We ran r2SCAN-D4//PBE0-D3(BJ) on the gas-phase reaction SiMe3(nPr) → SiMe3 + nPr and found that its bond dissociation energy at 298 K (as an enthalpy) is 337.2 kJ mol⁻¹. When the gas-phase reaction BF3(C2H4) → BF3 + C2H4 is calculated with ωB97M(2)//PBE0-D3(BJ) (remark: this method missed its lab check; a ligand is only loosely held), the bond dissociation energy at 298 K (as an enthalpy) is 9.5 kJ mol⁻¹.